Compound & System & Theory & Transition level above valence band (+1/0) [eV] & Transition level below conduction band (+1/0) [eV] & Transition level above valence band (0/-1) [eV] & Transition level below conduction band (0/-1) [eV] \\
\hline
beta-NaFeO2-type zinc germanium dinitride & N-on-Ge antisite & HSE & 1.93 & 1.32 & 2.49 & 0.76 \\